Computed values

compound, space group, system, theory, remark, result
Sc-doped polar orthorhombic Hf0.5Zr0.5O2 (Pca2₁) with Sc on 12.5% of cation sites and charge-compensating vacancies on 3.12% of O sites, -, "(111) thin film, in-plane biaxial strain +2%, one Hf14Zr14Sc4O62 quasirandom supercell, homogeneous ferroelectric switching along the Pbcm path in which O²⁻ penetrates the cation planes", r2SCAN+rVV10, the polar phase is strongly distorted, average volume per cation in the transition-state structure 33.79 Å^3; calculated E_gap (at the transition state) 4.00 eV
In-Zn-O in the amorphous phase (In:Zn at. ratio 1:2), -, "O atom (bonded to 3 In and 1 Zn at 1.98 to 2.18 Å), defect-free quenched configuration #3", LAK on r2SCAN geometries, such values missed their lab check; a learned potential made the glass, electric quadrupole coupling constant C_Q of the O-17 nucleus -1.78 MHz
3C-SiC, F-43m, "Co on Si's site, 3C polytype, charge 0, spin 1/2, about Cs symmetry, nucleus: Si with 4 C at 1.86 to 1.89 Å, 3.13 Å from the atom with the most spin", r2SCAN on HSE06 geometries, the isotropic part lacks core polarization, Si-29 contact hyperfine constant -17.4 MHz; ²⁹Si anisotropic HFCC A_aniso (A∥ = A_iso + 2A_aniso) -1.74 MHz
SiO2 on Si0.75Ge0.25(001) strained to the silicon lattice, -, "Si dangling bond (backed by two Si and one Ge, a model of the Pb1 centre) with N in place of the Si near the interface, at a depth of 1.0 Å in the Si0.75Ge0.25 from interface 1", hybrid DFT (HSE06), one site in one model; shallow levels aren't counted, sole stable charge state within the Si0.75Ge0.25 band gap 0.00 e
"unpassivated, adsorbate-free Si(001) surface, 2×1", -, "reaction Bi (adatom) + Si (top layer) → Bi (top layer) + Si (adatom) (an adatom's exchange into the top layer), 2.36 nm² surface cell", transition-state theory on r2SCAN+rVV10, not checked against measurements, common logarithm of the reaction rate constant over the barrier (s⁻¹) at T = 400 °C 3.2; common logarithm of the reaction rate constant over the barrier (s⁻¹) at T = 600 °C 5.5; common logarithm of the reaction rate constant over the barrier (s⁻¹) at T = 800 °C 6.9; common logarithm of the reaction rate constant over the barrier (s⁻¹) at T = 1000 °C 7.9
clean (111) surface of aluminum, -, "Si atom (bonded to 2 N and 2 C) of intact adsorbed SiMe2(NMe2)2, coverage = 0.91/nm2", r2SCAN on r2SCAN+rVV10 geometries, -, Q_Bader of Si (ground state) 2.91 e
hydrogen-terminated silicon (110) with one Si-H bond per top-layer atom, -, "etch step I2(g) → I (on a further Si) + I (on a further Si), with the surface's Si-Si parted, and Si-H formed (the first reaction of I2 near the Si-Si back bond of (*Si)(*SiH)2SiI), 1.25 nm² surface cell", HSE06-D3(BJ)//r2SCAN+rVV10, "its k-points omit Γ, so the gap may be too wide", "calculated initial thin-slab band gap including surface states 2.50 eV; energy of the highest occupied state of the initial slab, referenced to vacuum -5.71 eV; slab LUMO energy vs. vacuum before the reaction step -3.20 eV; calculated bandgap of the thin slab with surface states in the adsorbed-product configuration 1.56 eV"
zinc-blende GaAs, F-43m, "Ru_i, N↑ − N↓ equivalent to 1 μB at q = +1 and 2 μB at q = 0", DFT (r2SCAN), "the carrier changes its orbital on the way; from an extrapolated curve; such barriers missed their lab check, and real ones can be far lower", "ΔE_b for hole capture, q = 0 (classical, from potential energy curves along the configuration coordinate) 0.08 eV"
Sn single atom on a free-standing 1H-MoSe2 monolayer with a single O-for-Se substitution in the top Se layer, -, -, RPBE on r2SCAN+rVV10 geometries, not checked against measurements; assumes that the spin changes freely, "E_a for penetration of the sheet from above, from the landing site 4.55 eV; permeation barrier through the sheet from the lower side, relative to the adsorption site where the atom lands 4.44 eV"
tetragonal ZrSiO4, I41/amd, "V_O-La_Zr complex, charge +2, spin 1/2, about C1 symmetry, nucleus: O with 1 Si at 1.65 Å and 2 Zr at 2.12 to 2.88 Å, with the most spin", r2SCAN on HSE06 geometries, the defect's images may have set the spin's place; in a test radical the isotropic part was over 25% off the all-electron value, isotropic part of the ¹⁷O hyperfine tensor -78.0 MHz; anisotropic ¹⁷O hyperfine coupling constant b (A∥ = a + 2b) -82.8 MHz
antipolar orthorhombic (Pbca) HfO2 with Be on 3.12% of the cation sites and compensating vacancies on 1.56% of the O sites, -, "clamped to the polar phase's (111) plane at 0% biaxial strain, in its own lowest orientation, one quasi-random Hf31BeO63 cell", DFT (LDA), not checked against measurements, energy referenced to the polar Pca21 film -12.4 meV per formula unit
"SiH3N(CH3)2* → SiH2N(CH3)2* + H* on TaSi2(10-12), Si-terminated, 7.9 CH3O nm⁻² precoverage", -, surface cell area 1.53 nm², harmonic transition-state theory on RPBE//rev-vdW-DF2, "the surface itself rearranges; the layer rearranges into a lower form than its reference; an adsorbed state may be short-lived; it may split as it lands; the layer has a lower arrangement that the search missed; counts from the reactant's rearranged layer; the top may be too high, as its layer is in a higher form than the reactant's; the search may have missed a lower arrangement of the layer; may include a further rebuilding of the surface; may be too fast, as any rise to the separated fragments isn't counted; the reactant is unbound in this method, so this means little", lg(k_fwd/s⁻¹) at 200 °C -19.8; lg(k_fwd/s⁻¹) at 300 °C -14.8; lg(k_fwd/s⁻¹) at 400 °C -11.2
bare W(110), -, "band of the antisymmetric N-C stretch of CH3 bonded to N (mixed with the rock of CH3 bonded to N; the lower in wavenumber of 2 such; one mode per cell) at the reacting site after the step SiMe3(NMe2) → SiMe3* + NMe2*, 1.1 nm² cell", r2SCAN+rVV10, not checked against measurements; the product may have lower forms, surface-normal component of the infrared intensity per cell 0.0 km/mol
perovskite SrZrO3 with 2 La for Sr and 1 Sr vacancy in 8 formula units, -, "lowest arrangement found, stress-free, space group Pm, pseudocubic axes a ≤ b ≤ c", r2SCAN+rVV10, not checked against measurements; includes local shifts around the defects, average Zr polar off-centering along a 0.011 Å; site-averaged Zr polar displacement δ_b 0.000 Å; c component of the average Zr polar displacement 0.013 Å
cleavage of the Y–O bond by HCl in water for the Y(OH)F(H2O)-OY(OH)2(H2O) cluster model of Y2O3, -, "microsolvated by 3 additional H2O, c(preassociated etchant) = 1 mol/L, entering ligand first adds to the metal center", ωB97M-V/C-PCM//B3LYP-D4, "this method missed its lab check; the change with temperature is unreliable; the metal has fewer neighbors than in many solids, so may react far more easily than its film; the metal may hold too few waters; ωB97M-V's barriers on metals are below measured ones; forms with a further bridge, which can be much lower, were left out", log10 of the Eyring rate constant per bond (s⁻¹) at 80 °C and 1 M preassociated etchant 2.1
baddeleyite (ZrO2), -, "Cd_Zr, N↑ − N↓ equivalent to 0 μB at q = 0 and 1 μB at q = -1", HISS, "a lower electronic state was found; one charge is never the lowest (negative U); one vibration describes it poorly; the host also self-traps holes; such barriers missed their lab check, and real ones can be far lower", "ΔE_b for hole capture, q = -1 (classical, from potential energy curves along the configuration coordinate) 0.30 eV"
reactant complex of the gas-phase ligand exchange Ru(CH2CHCH2)2(cod) + Al(CH3)3 → Ru(CH2CHCH2)(CH3)(cod) + Al(CH2CHCH2)(CH3)2, -, "singlet; cod: 1,5-cyclooctadiene", ωB97X-D3(BJ), -, d(Al–C) for the bond formed by the reaction 2.58 Å; Al-C MBO (bond formed on reaction) 0.31
Co diffusion in bulk hcp Ru, -, -, RPBE, the same calculation in r2SCAN missed its lab check, E_m of the substitutional Co–Ru vacancy pair 1.95 eV
reaction Ti(N(CH3)2)3(Cp)* → Ti(cyclo[CCHCHCHCH])(N(CH3)2)3* + H* on Si-terminated TiSi(210) (axes b < c < a), -, -, harmonic transition-state theory on optB88-vdW//rev-vdW-DF2, "the same calculation in rev-vdW-DF2 missed its lab check on barriers; an adsorbate's ring lies on the surface, and has nearly left its metal; the barrier may be too low, as DFT didn't follow the whole path", "log10(k_rev/s⁻¹) at 300 °C, per site at unit coverages 0.5"
reaction Rh(Me-amd)(CO)2* → Rh(CO)2* + Me-amd* on Rh(111) precovered with 10.2 Si per nm², -, "1.57 nm² cell, Me-amd: N,N'-dimethylacetamidinate", harmonic transition-state theory on r2SCAN+rVV10//rev-vdW-DF2, "the same calculation in rev-vdW-DF2 missed its lab check on clean surfaces' barriers; the surface itself rearranges; the slab's lower magnetic state isn't used; may be too fast, as any rise to the separated fragments isn't counted", lg(k_fwd/s⁻¹) at 200 °C 11.1; lg(k_fwd/s⁻¹) at 300 °C 11.4; lg(k_fwd/s⁻¹) at 400 °C 11.6; log10 of the reaction probability per incident gas molecule at 300 °C 0.0
substitutional F at the O site in amorphous InGaZnO4 quenched at 270 K/ps, -, O site originally coordinated by two Ga at 1.90 and 2.04 Å and two In at 2.12 and 2.30 Å, HISS, a learned potential made the glass; not checked against measurements; one site in one model; includes a lasting rearrangement of the glass, "Fermi level, counted upwards from the conduction band minimum, at which the ion takes two electrons and parts into a neutral O vacancy and a distant ion (charge +1) 0.58 eV"
In2O3 in the amorphous state, -, "O atom (bonded to 3 In; 3.05 Å from the defect) at an O vacancy holding one H (charge +1; as H on metal; the missing O was bonded to 4 In; nearest metals In at 2.0 Å, In at 2.1 Å, In at 2.2 Å, In at 2.9 Å and In at 3.5 Å)", DFT (r2SCAN), "not checked against measurements; a learned potential made the glass; without the cell's charged background, about 0.2 eV higher per unit of positive charge; with the core hole its sign may differ", initial-state oxygen 1s core-electron binding energy minus its mean value in the film without defects -0.24 eV; initial-state chemical shift of the O 1s XPS binding energy from the same atom's defect-free value -0.06 eV
α-cristobalite SiO2(101) with 4.9 single silanols per nm², -, "C atom (in C2H6NSi; bonded to 3 H and N) of the adsorbed product of the step O-SiH(NMe2)2* → O-SiH(NMeCH2)* + HNMe2 (earlier: SiH(NMe2)3 binds at O-H and loses NMe2 as HNMe2), coverage 0.61 per nm²", PBEsol ΔSCF on r2SCAN+rVV10 geometries, not checked against measurements; the product may have lower forms, ΔBE(C 1s) vs. C bonded to 3 H and N in SiH(NMe2)3(g) 0.24 eV
β-Ga2O3, -, "O_i-Hf_Ga complex, charge state +1, 6-fold coordinated Ga site and 3-fold coordinated O site, C1 symmetry", PBEsol at r2SCAN's lattice, -, d(O–O) at the defect 1.540 Å
the aqueous cleavage of the Sc-N bond of ScF2(H2O)-NHSc(OH)2(H2O) (a cluster model of ScN) by HF with H3O⁺, -, "3 further explicit waters, etchant at 1 mol/L, its parts already together, a path on which the metal first binds the new group", ωB97M-V/SMD//B3LYP-D4, "this method missed its lab check; includes the metal's uptake of water; the metal may hold too few waters; forms with a further bridge, which can be much lower, were left out", "ΔG_RC relative to isolated reactants (T = 25 °C) -173.0 kJ/mol; ΔG of TS1 for Sc-F bond formation at 25 °C with respect to the separate reactants -140.7 kJ/mol; intermediate free energy referenced to the free reactants (bond not yet broken, entering group other than water bonded to the metal, 25 °C) -199.8 kJ/mol; G_rel of transition state 2 (H transfer and Sc–N bond rupture, 25 °C, zero at the isolated reactants) -140.7 kJ/mol; free energy of the product complex with respect to the isolated reactants at 25 °C -270.3 kJ/mol"
a-In–Ga–Zn–O with cation ratio In:Ga:Zn = 2:1:2, -, "Zn atom (bonded to 4 O; 3.63 Å from the defect) at an O vacancy (charge +2; the missing O was bonded to 1 In, 1 Ga and 1 Zn; nearest metals Ga at 1.9 Å, Zn at 2.0 Å, In at 2.6 Å, Ga at 3.3 Å and Ga at 3.3 Å)", LAK on r2SCAN geometries, such values missed their lab check; a learned potential made the glass; includes a lasting rearrangement of the glass, ⁶⁷Zn quadrupolar coupling constant C_Q 25.2 MHz
monoclinic HfO2, -, "H_i-Sc_Hf complex, charge +1, spin 1/2, about C1 symmetry, nucleus: O with 1 H at 1.84 Å, 2 Hf at 2.05 to 2.18 Å and 1 Sc at 2.11 Å, 2.69 Å from the atom with the most spin", hybrid DFT (HSE06), -, isotropic part of the ¹⁷O hyperfine tensor -14.5 MHz; anisotropic ¹⁷O hyperfine coupling constant b (A∥ = a + 2b) -12.2 MHz; nuclear quadrupole coupling constant of ¹⁷O -1.16 MHz; quadrupolar asymmetry parameter η_Q 0.34; site spin magnetisation (Voronoi-cell integration) 0.071 electrons; s-projected spin magnetization within the atom's PAW sphere 0.002 electrons
Al(EtCp)I2 adsorbed on Al-terminated Ni2Al3(10-11), -, -, optB88-vdW//rev-vdW-DF2, "the same calculation in rev-vdW-DF2 missed its lab check; an adsorbate's ring lies on the surface, and has nearly left its metal; some starts fell apart, so it may be short-lived", "surface binding energy of the adsorbate, E_b (negative if bound) -3.03 eV; formation energy referenced to solid Al and gas-phase CH4, HI and H2 1.70 eV"
C_Si substitutional defect at the coincidence-site interface of B20-type CoSi(001) and Ti-terminated TiN(111), -, "solute at an Si site, 0.3 Å from the interface plane, 1.15 nm² of interface per solute atom, matching 6:15 surface unit cells, rotated 0°, TiN at 1.5% and -2.4% strain", DFT (r2SCAN), "not checked against measurements; an idealized interface, with no sites tried inside the TiN; r2SCAN probably overstates its magnetism; may not be fully relaxed; the host has moments that may be an artifact; the interface was relaxed in a higher electronic state", "solute binding energy relative to a substitutional site in bulk CoSi, negative if bound -1.88 eV"
W substitution for Ru at the coincidence-lattice interface between RuAl(110) and O-terminated α-quartz SiO2(0001), -, "one solute per 1.26 nm² of interface, lattice-matched at 10:6 surface cells with a 0° twist, mismatch strain of 1.1% and -1% taken up by SiO2", RPBE, "the same calculation in r2SCAN missed its lab check; an idealized interface, with no sites tried inside the SiO2; the partner has distorted; the host has moments that may be an artifact; the interface was relaxed in a higher electronic state; the conductor would break within itself first; the fracture surfaces are metastable; the bare oxygen-rich face may have a lower form", "ΔW_sep per solute atom (Rice-Wang), solute on the RuAl fracture surface, negative for embrittlement 0.22 eV"
amorphous In-Ga-Zn oxide (In:Ga:Zn = 5:1:3), -, "In atom (bonded to 5 O; 3.89 Å from the defect) at an O vacancy with one H 3.8 Å away (charge -1; as H on metal; the missing O was bonded to 1 Ga and 2 Zn; the metals nearest to the vacant site are In at 1.6 Å, In at 1.8 Å, Zn at 1.9 Å, Zn at 3.5 Å and In at 3.6 Å)", DFT (r2SCAN), "such values missed their lab check, which had only other elements; a learned potential made the glass; it may ionize in a larger cell; metals trap two of the electrons, and in HSE06 such forms are almost never as stable as charge +1", nuclear quadrupole interaction constant C_Q(¹¹⁵In) -190 MHz; η_Q 0.71
reaction dmap* → CH3N(CH2)CH2CH(CH3)O* + H* on Al/Cu-terminated θ-CuAl2(101), -, dmap: 1-dimethylamino-2-propoxide, harmonic transition-state theory on optB88-vdW//rev-vdW-DF2, the same calculation in rev-vdW-DF2 missed its lab check on barriers; the surface itself rearranges, "log10(k_rev/s⁻¹) at 300 °C, per site at unit coverages 2.2"